Computed values

We ran r²SCAN + T-matrix and Boltzmann transport on Ta_{In} in indium gallium zinc oxide [R3m] (ordered model, charge +2, no free-carrier scattering, 1e20 defects/cm³) (remark: this method missed its lab check on dopants that give free carriers; the defect's scattering is probably a little low; the real, disordered material conducts heat much less well) and found that its average inverse phonon lifetime due to defects at 0.5 THz is 0.021 ns⁻¹, its average inverse phonon lifetime due to defects at 1 THz is 0.32 ns⁻¹, its average inverse phonon lifetime due to defects at 1.5 THz is 2.9 ns⁻¹, its average inverse phonon lifetime due to defects at 2 THz is 33 ns⁻¹, its average inverse phonon lifetime due to defects at 3 THz is 74 ns⁻¹ and its average inverse phonon lifetime due to defects at 4 THz is 74 ns⁻¹.
We ran B2GP-PLYP-D3(BJ)//ωB97X-D3(BJ) on the gas-phase ion-pair dissociation e⁻ + PtF5 → PtF4⁺ + F⁻ + e⁻ (remark: not checked against measurements) and found that its thermochemical reaction threshold ΔE(0 K) is 10.37 eV.
When the reaction RuO2* → RuO* + O* on Ru(0001) precovered with 15.7 Si per nm² (1.02 nm² cell) is calculated with RPBE//rev-vdW-DF2 (remark: this method puts whole depositions too far uphill; the layer is metastable), the reaction energy at infinite separation of the adsorbed species is -0.35 eV.
When an O atom (bonded to 1 H at 0.96 Å, 1 Ga at 1.85 Å and 1 Zn at 2.16 Å; bonded to the added H; 0.8 Å into the amorphous InGa3Zn2O8 from the interface) at interstitial H (charge +1; 0.7 Å into the amorphous InGa3Zn2O8 from the interface) in a stack of non-crystalline Al2O3 layer over a non-crystalline InGa3Zn2O8 underlayer is calculated with r²SCAN ΔSCF on HSE06 geometries (remark: atoms' shifts narrowly missed their lab check; one small model of the interface; includes a wider rearrangement of the stack), the XPS binding-energy shift of O 1s from the same atom's defect-free value is 1.54 eV.
We ran LAK + Boltzmann transport with a constant relaxation time on intermetallic Y5Ir3 [P6_3/mcm] (r2SCAN structure) (remark: the same calculation in r2SCAN missed its lab check on Hall coefficients for a constant mean free path; the structure isn't fully relaxed; the mean Hall coefficient's sign depends on the scattering that is assumed) and found that its weak-field ordinary Hall coefficient at 295 K with the magnetic field along the a axis is 2.50 ×10⁻¹⁰ m³/C, its low-field ordinary RH (295 K, H ∥ c) is -1.84 ×10⁻¹⁰ m³/C and its low-field ordinary Hall constant at 295 K, averaged over field directions (positive if hole-like) is 1.05 ×10⁻¹⁰ m³/C.
When an extra Al atom in amorphous MgSiO3 (charge +1, Fermi level at mid-gap, mean over cells' lowest sites) is calculated with PBEsol on r²SCAN geometries (remark: not checked against measurements; a learned potential made the glass), the solution energy relative to bulk Al is -0.86 eV and the formation energy with μ_Al set to the energy of an isolated Al atom is -4.67 eV.
When an O atom (bonded to 4 In at 2.12 to 2.27 Å) in amorphous indium gallium oxide with an atomic In:Ga ratio of 3:1 (defect-free, quenched sample 3) is calculated with HSE06 on r²SCAN geometries (remark: such values missed their lab check; a learned potential made the glass), the C_Q (e²qQ/h) of ¹⁷O is -1.78 MHz.
We ran ωB97M-V//PBE0-D3(BJ) on the gas-phase reaction Ru(C2H4)(CO)4 → Ru(CO)4 + C2H4 (remark: this method missed its lab check) and found that its DH_298 (bond dissociation enthalpy) is 125.6 kJ mol⁻¹, its reaction free energy at 298 K and 1 bar is 75 kJ mol⁻¹, its reaction free energy at 500 K and 1 bar is 40 kJ mol⁻¹ and its reaction free energy at 700 K and 1 bar is 5 kJ mol⁻¹.
When the reaction Zn* + 2 F* + SiBr4(g) → Zn vacancy + ZnFBr(g) + SiFBr3(g) at a top Zn atom (originally bonded to 5 F) on ZnF2(110) (1.65 nm² cell) is calculated with rev-vdW-DF2//r²SCAN+rVV10 (remark: r2SCAN+rVV10 missed its lab check on which materials etch), the overall reaction energy, normalised to the number of atoms removed is 1.83 eV.
When antiperovskite Y3TlC (r2SCAN structure) is calculated with r²SCAN+SOC (remark: its Fermi surface is small, so slight doping could change this greatly), the mean Fermi velocity vF is 2.13 ×10⁵ m/s.
We ran PBEsol on HSE06 geometries on the model's only As atom bonded to two Ga and one H in the GaAs in a stack of overlayer of Al2O3 on (001)-oriented GaAs terminated by arsenic atoms (remark: atoms' shifts narrowly missed their lab check; one small model of the interface) and found that its initial-state As 3d binding-energy shift (relative to the mean line inside the GaAs) is -0.03 eV.
When the gas-phase reaction Al(CH3)3 + Si(NH2)4 → Al(NHSi(NH2)3)(CH3)2 + CH4 (second reactant: a molecular model of an amino group; surface modeled: silicon nitride) is calculated with CCSD(T)//ωB97X-D3(BJ) (remark: not checked against measurements; the new group bends back onto the metal, which a surface may not allow), the ΔH of reaction at 298 K is -161.8 kJ mol⁻¹.
We ran r²SCAN+rVV10 on vacancy-compensated Nd-doped Pca2₁ Hf0.5Zr0.5O2, Nd on 18.8% of cation sites and vacancies on 4.69% of O sites (stress-free, one quasi-random Hf13Zr13Nd6O61 cell) (remark: the polar phase is strongly distorted) and found that its average effective coordination number of O is 3.3 and its mean O bond length is 2.160 Å.
We ran hybrid DFT (HSE06) on a N_{O}-H_{i} pair in monoclinic hafnia (on the O site with 3 Hf neighbours at a mean 2.08 Å, net spin 1 μB at charge +1 and 0 μB at charge 0) (remark: one charge is never the lowest (negative U); the host also self-traps holes; such energies were too low in their lab check) and found that its optical ionization energy (vertical) for hole detrapping from charge +1 is 2.55 eV.
When the gas-phase reaction Hf(NEtMe)(OMe)3 → Hf(OMe)3 + NEtMe is calculated with ωB97M-V//PBE0-D3(BJ) (remark: not checked against measurements), the DH_298 (bond dissociation enthalpy) is 375.4 kJ mol⁻¹, the reaction free energy at 298 K and 1 bar is 312 kJ mol⁻¹, the reaction free energy at 500 K and 1 bar is 266 kJ mol⁻¹ and the reaction free energy at 700 K and 1 bar is 221 kJ mol⁻¹.
We ran DD-r²SCAN on Si_{i} in β-silicon nitride (net spin 0 μB at charge +2 and 1 μB at charge +1) (remark: such values missed their lab check) and found that its vertical emission energy for radiative electron capture at charge state +2 is 3.52 eV, its vertical absorption energy for exciting an electron from the defect at charge +1 to the conduction band is 5.05 eV, its vertical PL energy, valence band hole captured by the defect at q = +1 is 1.90 eV and its optical ionization energy (vertical) for hole detrapping from charge +2 is 3.43 eV.
When C_Ga at the perfect screw dislocation in gallium(III) arsenide [F-43m] (Burgers vector 1/2⟨110⟩, line along ⟨110⟩, core structure: glide set, reconstructed with a double period, one defect per 16.0 Å of line) is calculated with DFT (r2SCAN) (remark: this method missed its lab check in Si), the defect–dislocation binding energy at EF = EV + 0.14 eV, positive for attraction is 1.10 eV and the defect–dislocation binding energy at EF = EV + 0.79 eV, positive for attraction is 1.83 eV.
When a Pca2_1 Hf0.5Zr0.5O2 (100) slab in vacuum (6 cation layers) (polar axis c, Hf and Zr in alternate planes, bare) is calculated with r²SCAN+rVV10 (remark: not checked against measurements; the k-mesh can miss a band edge), the ionisation energy EI on the P+ side is 7.38 eV, the ionization energy (IE) at the face with negative polarization charge is 7.58 eV, the electron affinity (positive polarization face) is 3.50 eV, the depth of the conduction band minimum below the vacuum level of the negative polar face is 3.70 eV and the calculated VBM–CBM gap (counting any surface states) is 3.88 eV.
We ran r²SCAN+rVV10//rev-vdW-DF2 on iodine loss from adsorbed SiCl2I (SiCl2I* → SiCl2* + I*) on the Mo/Si-terminated (110) slab of tetragonal MoSi2 (remark: the same calculation in rev-vdW-DF2 missed its lab check; the top lies below the separated reactants or products) and found that its forward activation barrier from the adsorbed reactant is 0.01 eV.
When the second intermediate in the aqueous cleavage of the Si-N bond of Si(NHSiH3)(OH)2-NHSiH3 (a cluster model of silicon nitride) by F⁻ (3 further explicit waters, etchant at 1 mol/L, associative path; at this point: adduct) is calculated with B3LYP-D4/C-PCM, the Si–N distance to the leaving group is 2.017 Å, the interatomic distance between Si and F in the new bond is 1.727 Å and the ∠(new bond, bond to LG) is 174 deg.
We ran DFT (r2SCAN) on an O atom (bonded to 2 In and 1 Ga; 3.57 Å from the defect) at an O vacancy (charge 0; the missing O was bonded to 1 In and 2 Ga; nearest metals In at 1.7 Å, Ga at 1.8 Å, Ga at 2.5 Å, Ga at 3.3 Å and In at 3.4 Å) in amorphous indium gallium oxide with an atomic In:Ga ratio of 2:1 (remark: not checked against measurements; a learned potential made the glass; includes a lasting rearrangement of the glass; with the core hole its sign may differ) and found that its initial-state O 1s core-level shift (CLS) from the mean O binding energy in the defect-free film is 0.45 eV and its initial-state chemical shift of the O 1s XPS binding energy from the same atom's defect-free value is 0.18 eV.
We ran r²SCAN ΔSCF on r²SCAN+rVV10 geometries on a surface Zr atom (bonded to 6 O, and to C of the adsorbate; 1.6 Å below the adsorbate-free surface's top heavy atom) beside the adsorbed product of the step OH* + aniline → NHPh* + H2O on hydroxylated monoclinic ZrO2(-111), with 4.5 bridging OH per nm² (coverage 0.75 per nm²) (remark: its lab check passed, but had no case like this; the product may have lower forms; less sure for a transition metal in a compound) and found that its Zr 3d5/2 BE shift from the substrate signal is -0.34 eV, its Zr 3d5/2 XPS shift due to initial-state effects, measured from the substrate's own peak is -0.37 eV and its final-state term of ΔEB(Zr 3d5/2) relative to the substrate peak is 0.03 eV.
When an inhibitor layer of pinacolborane (bound by HBpin + H* → BC6H12O2* + H2) on amorphous Al2O3 surface with an OH density of 7.2 nm⁻² (1.11 nm² cell) is calculated with rev-vdW-DF2//r²SCAN+rVV10 (remark: r2SCAN+rVV10 missed its lab check on layers' densities and losses; one patch of a glass that a learned potential made; the slab has a lower form), the differential adsorption reaction energy per molecule, 0 → 0.9 molecules/nm² (negative = exothermic) is -1.62 eV, the differential adsorption reaction energy per molecule, 0.9 → 1.8 molecules/nm² (negative = exothermic) is -1.69 eV, the differential adsorption reaction energy per molecule, 1.8 → 2.7 molecules/nm² (negative = exothermic) is -1.38 eV and the differential adsorption reaction energy per molecule, 2.7 → 3.6 molecules/nm² (negative = exothermic) is -0.49 eV.
When the gas-phase reaction Al(nBu)Cl2 → AlHCl2 + C4H8 (C4H8: 1-butene) is calculated with ωB97M(2)//PBE0-D3(BJ) (remark: not checked against measurements), the enthalpy change of the reaction at 298 K is 127.7 kJ mol⁻¹.
When acetic acid adsorbed on Si(111), with one H on each top Si atom (coverage 0.87 per nm², intact) is calculated with CCSD(T)-corrected RPA+rSE//r²SCAN+rVV10 (remark: not checked against measurements; at best metastable, as a reacted form is lower in r2SCAN+rVV10), the adsorption energy E_ads (negative = exothermic) is -0.21 eV.
We ran HSE06 on r²SCAN+rVV10 geometries on layered hexagonal (held flat) GaN with Sc on 25% of the cation sites, with the dopants filling whole columns along c (stress-free, Ga36Sc12N48 cell) (remark: not checked against measurements) and found that its total energy relative to the wurtzite structure is 285.9 meV per formula unit.
When SiF(CH3)3 on W(110) is calculated with optB88-vdW//rev-vdW-DF2 (remark: the same calculation in rev-vdW-DF2 missed its lab check on binding energies), the G_ads (harmonic), 10 Pa, 200 °C is 0.54 eV, the G_ads (harmonic), 10 Pa, 300 °C is 0.78 eV and the G_ads (harmonic), 10 Pa, 400 °C is 1.01 eV.
When an N atom (in C4H13NSi2; bonded to H and 2 Si, and to Ir of the surface) of reacted SiMe3(NHSiMe3) (split into C4H13NSi2 (on Ir) and 2 × CH3 (on Ir)) on bare Ir(111) (coverage 0.98 per nm²) is calculated with RPBE ΔSCF on r²SCAN+rVV10 geometries (remark: not checked against measurements; other products may be lower), the core-level N 1s binding-energy shift (relative to N bonded to H and 2 Si in gaseous SiMe3(NHSiMe3), after adding the adsorbate-free surface's work function) is 0.37 eV.
We ran PBEsol on r²SCAN geometries on the γ-line for a rigid shift of 1/2[1-11] on the (110) plane of rhodium aluminide [Pm-3m] (under 2% tensile biaxial strain in the plane) (remark: not checked against measurements; the energy rises all the way to the end) and found that its γus (normal relaxation only) is 1403 mJ/m².
We ran DFT (r2SCAN) on the 9 non-hydroxyl O atoms (those within 4 Å of the defect) at interstitial H (charge -1; as a hydroxyl; nearest metals Zn at 2.3 Å, Ga at 2.5 Å, In at 2.5 Å, Zn at 2.7 Å and Ga at 2.8 Å) in amorphous 4:1:1 indium-gallium-zinc oxide (remark: not checked against measurements; a learned potential made the glass; it may ionize in a larger cell; metals trap two of the electrons, and in HSE06 such forms are almost never as stable as charge +1; without the cell's charged background, about 0.2 eV higher per unit of positive charge) and found that its mean O 1s binding energy shift in the initial-state approximation, relative to the same atoms without the defect is -0.09 eV.
We ran DFT (LDA) on layered hexagonal GaN doped with 16.7 cat% Sc, held flat (clamped to the wurtzite phase's (0001) plane at -2% biaxial strain, one quasi-random Ga40Sc8N48 cell) (remark: not checked against measurements) and found that its cell parameter a is 3.144 Å and its c-axis lattice parameter is 5.253 Å.
We ran ωB97M-V//ωB97X-D3(BJ) on the gas-phase dissociation Pd(allyl)(NH2) → Pd(allyl) + NH2 (remark: not checked against measurements; unsure, as CCSD(T) disagrees) and found that its bond dissociation energy at 0 K is 2.73 eV.